DFT results

At the r2SCAN+U+rVV10 level, Fe3O2Br5 (space group No. 44) shows a computed lowest direct bandgap of 2.05 eV.
At the hybrid DFT (HSE06) level, Ba6N3Br2Cl (space group No. 164) shows a computed lowest direct bandgap of 1.91 eV.